Calculated properties

Task: estimate the GGA-PBEsol result for sphalerite-structure Zn0.67Mg0.33O:Sr (8.33 at.% of cations) (cell and ions relaxed to zero stress, single Zn28Mg16Sr4O48 SQS cell) (remark: not checked against measurements).
Answer: ΔE relative to wurtzite 23.0 meV per formula unit

Q: What does DFT-LDA give for rock salt GaN with Zn on 12.5% of the cation sites and Si on 12.5% of the cation sites (stress-free, one quasi-random Ga36Zn6Si6N48 cell) (remark: the same calculation in r2SCAN+rVV10 missed its lab check)?
A: The ΔE relative to wurtzite is 795.8 meV per formula unit.

Task: estimate the r2SCAN meta-GGA result for vacancy-compensated Si-doped AlN in the layered hexagonal phase, kept flat, with 6.25% Si and 2.08% vacancies per cation site (cell and ions relaxed to zero stress, single Al44Si3N48 SQS cell) (remark: not checked against measurements).
Answer: ΔE relative to wurtzite 227.3 meV per formula unit

Q: What does GGA-PBEsol give for zinc blende AlN with Ca on 12.5% of the cation sites and Ge on 12.5% of the cation sites (stress-free, one quasi-random Al36Ca6Ge6N48 cell) (remark: not checked against measurements)?
A: The ΔE relative to wurtzite is 29.1 meV per formula unit.